Task: estimate the the study of doping limits (r²SCAN, against HSE06's band edges) result for Cu₃PSSe₃ in Pmn2₁, #31.
Answer: depth of the n-type pinning level below the bottom of the conduction band 0.70 eV and p-type doping limit above the VBM -0.97 eV

Q: What does the study of doping limits (r²SCAN, against HSE06's band edges) give for Ga₂O₃ in Pbcn, #60?
A: The depth of the n-type pinning level below the bottom of the conduction band is -0.45 eV, the p-type doping limit above the VBM is 1.64 eV and the lower of the n-type and p-type doping limits is -0.45 eV.

Q: What does the study of doping limits (r²SCAN+rVV10, against HSE06's band edges) give for ordered Cd₀.₂₅Zn₀.₇₅SnN₂ in C2, #5?
A: The depth of the n-type pinning level below the bottom of the conduction band is -1.59 eV and the p-type doping limit above the VBM is 1.38 eV.

Task: estimate the the study of doping limits (r²SCAN, against HSE06's band edges) result for Cu2SiTe2Se in Cmc21.
Answer: depth of the n-type pinning level below the bottom of the conduction band 0.47 eV, p-type doping limit above the VBM -0.53 eV and lower of the n-type and p-type doping limits -0.53 eV